Calculated properties

We ran OFR2 on LaRhAsF (P4/nmm, tetragonal) and found that its density of states N(E) averaged over approximately E$_{F}$ ± 0.2 eV is 0.468 states/eV per atom.
When the (10$\bar{1}$0) surface of Ti-Pd-Cu compound TiPd$_{7}$Cu$_{4}$ (P$\bar{3}$m1, trigonal) (7.4 Å thick) is calculated with r2SCAN+SOC, the density of states N(E) averaged over approximately E$_{F}$ ± 0.2 eV is 0.507 states/eV per atom.
When the (110) surface of Y-Cu-Ga compound Y$_{2}$CuGa (P4/mmm, tetragonal) (4.9 Å thick) is calculated with DFT-PBEsol, the density of states N(E) averaged over approximately E$_{F}$ ± 0.2 eV is 1.157 states/eV per atom.
When a film with its surfaces parallel to the (110) planes of Ru-Ir compound RuIr$_{8}$ (around 12 Å thick, {100} surface in the parent cubic setting, substitutional Co on the outermost Ir sites) is calculated with HISS, the density of states N(E) averaged over approximately E$_{F}$ ± 0.2 eV is 0.368 states/eV per atom, the spin polarization near the Fermi level is -14.18 % and the maximum site-projected spin moment is 2.530 μ_B.